| Crystal | Case | Functional | Remark | Result |
|---|---|---|---|---|
| polar orthorhombic (Pca21) Hf0.5Zr0.5O2 with Gd on 12.5% of the cation sites and compensating vacancies on 3.12% of the O sites | (111) film at +2% biaxial strain, one quasi-random Hf14Zr14Gd4O62 cell | HSE06 on r²SCAN+rVV10 geometries | not checked against measurements; the polar phase is strongly distorted; 4f levels left out | calculated band gap E$_{g}$ (counting any defect levels) 5.24 eV |
| polar orthorhombic (Pca21) Hf0.5Zr0.5O2 with Ge on 6.25% of the cation sites | (111) film at -2% biaxial strain, one quasi-random Hf15Zr15Ge2O64 cell, uniform polarization reversal through the tetragonal structure | HSE06 on r²SCAN+rVV10 geometries | the tetragonal structure is distorted | calculated band gap E$_{g}$ (at the transition state) 5.78 eV |
| layered hexagonal GaN doped with 33.3 cat% In, held flat | wz (0001) in-plane lattice, ε$_{∥}$ = 0%, 1 SQS, Ga$_{32}$In$_{16}$N$_{48}$ | LDA | the same calculation in HSE06 missed its lab check | calculated band gap E$_{g}$ (counting any defect levels) 1.39 eV |
| monoclinic (P21/c) Hf0.5Zr0.5O2 with La on 6.25% of the cation sites and P on 6.25% of the cation sites | stress-free, one quasi-random Hf14Zr14La2P2O64 cell | r²SCAN+rVV10 | not checked against measurements | calculated band gap E$_{g}$ (counting any defect levels) 4.12 eV |
| NaCl-type AlN with 16.7% Zn and 16.7% Hf substitution on the cation sublattice | 0 GPa, Al$_{32}$Zn$_{8}$Hf$_{8}$N$_{48}$ quasirandom supercell, single configuration | HSE06 on r²SCAN+rVV10 geometries | this method missed its lab check | calculated band gap E$_{g}$ (counting any defect levels) 2.81 eV |
| rutile-type TiO$_{2}$ with 1 Al on the Ti sublattice and 1 F on the O sublattice per 8-formula-unit cell | film orientation: (110), biaxial strain: -2%, space group: Cm, configuration: lowest in energy found | DD-PBE0 on r²SCAN+rVV10 geometries | not checked against measurements | calculated band gap E$_{g}$ 3.54 eV |
| wurtzite-type GaN with magnesium substituted on 4.17% and germanium on 4.17% of the cation sites | 0 GPa, Ga$_{44}$Mg$_{2}$Ge$_{2}$N$_{48}$ quasirandom supercell, single configuration | r2SCAN | the same calculation in HSE06 missed its lab check | calculated band gap E$_{g}$ (counting any defect levels) 2.28 eV |
| Ruddlesden-Popper Sr3Zr2O7 | (001) film at 0% biaxial strain, space group Cmc21 | DD-PBE0 on r²SCAN+rVV10 geometries | not checked against measurements | calculated band gap E$_{g}$ 5.96 eV |
| 180° ferroelectric domain wall lying in the (21$\bar{3}$0) plane of wurtzite ZnO | IDB* with kinks 2.5 u.c. apart, migration step = shift of the existing kinks, +2% biaxial strain ⊥ c | HSE06 on r²SCAN+rVV10 geometries | not checked against measurements; small changes of the gap are unreliable | calculated band gap E$_{g}$ (of a single domain, on the supercell's k-mesh) 2.52 eV; calculated band gap E$_{g}$ (with the walls, on the supercell's k-mesh) 2.52 eV; valence-band offset relative to a single domain 0.02 eV; conduction band edge energy referenced to the single-domain conduction band edge 0.02 eV |
| SrTiO$_{3}$ perovskite | film orientation: (111), biaxial strain: +0.5%, space group: Cc, No. 9 | LDA | not checked against measurements | calculated band gap E$_{g}$ 2.01 eV |
| Hf$_{0.5}$Zr$_{0.5}$O$_{2}$:Ce (Pca2₁, Ce on 6.25% of cation sites) | lattice-matched to the polar phase's (001) plane under -1% biaxial strain, own minimum-energy orientation, cation disorder from a single Hf$_{15}$Zr$_{15}$Ce$_{2}$O$_{64}$ SQS | r2SCAN | not checked against measurements | calculated band gap E$_{g}$ (counting any defect levels) 2.38 eV |
| NaCl-type AlN with Cr substituting 16.7% of the cations | 0 GPa, Al$_{40}$Cr$_{8}$N$_{48}$ quasirandom supercell, single configuration | r2SCAN | the same calculation in HSE06 missed its lab check; an electronic state is unsure | calculated band gap E$_{g}$ (counting any defect levels) 1.77 eV |